First-principles data

At the SevenNet-0 (machine-learned potential) level, ordered Ba0.5Ca0.5HfO3 (Fm-3m) shows a Hill shear modulus of 97.26 GPa, a Young's modulus (Voigt–Reuss–Hill average) of 244.0 GPa, a C11 of 326.4 GPa, a C12 of 85.25 GPa, a C44 of 84.21 GPa and a Poisson's ratio from the Hill-averaged bulk and shear moduli of 0.255.
According to GGA-PBE, rutile HfO2 (P42/mnm) (-1% biaxial strain in the (001) plane) (remark: without LO-TO splitting) has a top zone-centre optical mode of 796 cm-1. When unstrained HfO2 (monoclinic, P21/c) is measured, the highest zone-centre phonon is 774 cm⁻¹ (highest Raman-active mode, Raman spectroscopy).
At the PBE+U level, Na4Eu2GeAs4 (Cc) shows a formation energy per atom of -0.7 eV/atom.
According to GGA-PBE, lead beryllium oxide (PbBe3O4) (P-62c) (remark: doubtful) has a lattice parameter c of 9.118 Å.
According to GGA-PBEsol, intermetallic Ti3Al5 (Pmmm) has a lattice parameter along the a axis of 3.885 Å, a lattice parameter b of 3.999 Å, a lattice parameter c of 8.057 Å, a ρ of 3.695 g cm⁻³ and an avg. NN distance rNN of 2.742 Å.
According to GGA-PBE, YFe2B2 (I4/mmm) has a net magnetic moment μ of 0.3 μ_B/atom.
At the SevenNet-l3i5 (machine-learned potential) level, copper pyroarsenate (C2) (biaxially strained by -1% in the (100) plane) (remark: not the ground state) shows an E_strained − E_unstrained of 0.925 meV per atom and a mean in-plane stress (negative in compression) of -1.134 GPa.
According to PBE+D3(BJ), trigonal Te (P3221) (at 0.5 GPa) has a lattice parameter along the a axis of 4.280 Å, a lattice parameter c of 5.975 Å, a ρ of 6.707 g cm⁻³, an avg. NN distance rNN of 2.919 Å, a shortest Te–neighbor distance in the first coordination shell of 2.919 Å and a maximum first-shell Te–neighbour separation r_max of 2.919 Å. Experiment gives Te (A8, P3121) at ambient pressure a = 4.456, c = 5.927 Å (298 K). Experiment gives Te (hexagonal (trigonal symmetry), P3121) at ambient pressure a density of 6.24 g/cm³ (298 K).
According to GGA-PBEsol, Hf2N2O (I4/mmm) has a formation energy per atom of -2.3 eV/atom.
According to GGA-PBEsol, ordered Ta0.5Nb0.5N (P321) ([1-100] axis strained uniaxially by +0.75%) has a cell volume per atom of 11 Å³ per atom.
According to CHGNet 0.3.0 (machine-learned potential), InTi2C MAX phase (P = 6 GPa) has a lowest zone-centre optic mode frequency (negative when imaginary) of 49.92 cm-1.
At the r2SCANh level, TaLi2SbO6 (R-3) shows a calculated VBM–CBM gap of 4.3 eV.
At the GGA-PBE level, barium cobalt phosphide (BaCo8P4) (I4/m) shows a largest single-site spin moment (m_max) of 0.000 μ_B.
At the LDA level, intermetallic AgCd (Fd-3m) shows a lowest zone-centre optic mode frequency (negative when imaginary) of 110.6 cm-1.
According to r²SCAN, a sheet of SnTiS2Se2 has a formation energy per atom of -0.9 eV/atom.
According to GGA-PBEsol, anatase-type zirconia (biaxially strained by -1.5% in the (001) plane) (remark: without LO-TO splitting) has a top zone-centre optical mode of 651 cm-1. Measurements on unstrained ZrO2 (monoclinic, P21/c) find a highest zone-centre phonon of 757 cm⁻¹ (highest Raman-active mode, Raman spectroscopy).